Computed values

Calculations on Zn2CdAl3Bi3Te3 [Cm] with PET-MAD-S 1.6+D3(BJ) (machine-learned potential) yield a transverse sound velocity vt of the polycrystalline aggregate of 1.888 km s⁻¹ and a ΘD (elastic) of 199.6 K.

Calculations on Ca4NSbTe [Cmcm] with PBEsol yield a transverse sound velocity vt of the polycrystalline aggregate of 2.848 km s⁻¹ and a ΘD (elastic) of 320.2 K.

Calculations on In4BiN3 [P-43m] with PET-OMAD-S (machine-learned potential) yield a transverse sound velocity vt of the polycrystalline aggregate of 1.774 km s⁻¹ and a ΘD (elastic) of 220.1 K.

Calculations on HfSn2GeO8 [Imm2] with PBEsol yield a transverse sound velocity vt of the polycrystalline aggregate of 3.592 km s⁻¹ and a ΘD (elastic) of 527.9 K.